First-principles data

compound; system; functional; remark; gallium-69 contact hyperfine constant [MHz]; b(⁶⁹Ga) (axial hf term, A∥ = a + 2b) [MHz]
GaN; aluminum–vacancy complex (Al_Ga–V_Ga), charge 0, spin 3/2, about Cs symmetry, nucleus: Ga with 4 N at 1.93 to 1.95 Å, 1.93 Å from the atom with the most spin, mean of 2 alike; HSE06 hybrid DFT; the isotropic part lacks core polarization; -29.9; 1.01